Calculated properties

* Ag2 Cd1 Ge1 S4(001) (space group I-42m), a half-occupied layer of Ag termination above 2 S: DFT (r2SCAN) surface energy per unit area 0.31 J/m^2
* 4H-SiC, fluorine–vacancy complex (FC–VC): hybrid DFT (HSE06) trap level E_t − E_v (-/0) 2.20 eV, trap depth E_c − E_t (-/0) 0.94 eV